r²SCAN+rVV10 gives the (0001) surface of LiY3ZnAs4 (R3m) a surface energy per unit area of 0.90 J/m².
r²SCAN predicts that a (1 1 0)-oriented ScHfB₄ surface (Pmma, no. 51) has a surface energy per unit area of 3.05 J/m².
r²SCAN predicts that a (1 0 1)-oriented BaCaSi₄ surface (I4̄m2, no. 119) has a surface energy per unit area of 0.68 J/m².
r²SCAN+rVV10 predicts that the (10-11) surface of Fe(OH)F (R3m) (remark: may be polar) has a surface energy per unit area of 0.74 J/m².
r²SCAN predicts that the (12-30) surface of RhBO3 (P63/m) has a surface energy per unit area of 1.34 J/m².
r²SCAN+rVV10 gives a (1 0 0)-oriented Ta₄As₃ surface (C2/m, no. 12) a surface energy per unit area of 1.12 J/m².
GGA-PBEsol gives a (0 1 1)-oriented Zr₉S₂ surface (P2₁/c, no. 14) a surface energy per unit area of 1.72 J/m².
r²SCAN predicts that a (0 2 1)-oriented NaAl(CN₂)₂ surface (Pbcn, no. 60) has a surface energy per unit area of 0.57 J/m².
r²SCAN gives a (0001)-oriented Mn₃Al₅N₈ surface (P3m1, no. 156) a surface energy per unit area of 1.80 J/m².
r²SCAN predicts that a (1 1 0)-oriented Na₂AlNbO₅ surface (Ima2, no. 46) has a surface energy per unit area of 1.11 J/m².
r²SCAN+rVV10 gives a (2 1 0)-oriented RhPS surface (P2₁3, no. 198) a surface energy per unit area of 2.01 J/m².
r²SCAN predicts that a (101̄1)-oriented Sr₂CaOs₉Pt₃Sb₃₆ surface (P3̄, no. 147) (remark: may be polar) has a surface energy per unit area of 1.11 J/m².
r²SCAN gives a (3 2 1)-oriented palladium aluminate surface (I4̄2d, no. 122) (remark: may be polar) a surface energy per unit area of 1.47 J/m².
r²SCAN+rVV10 gives the (110) surface of InSn (P4/mmm) a surface energy per unit area of 0.46 J/m².
r²SCAN predicts that a (011̄1)-oriented Sr₂PtInGaAs₃ surface (P3m1, no. 156) has a surface energy per unit area of 0.80 J/m².
r²SCAN predicts that a (1 0 1)-oriented Y₂Si₃O₃N₄ melilite surface has a surface energy per unit area of 1.72 J/m².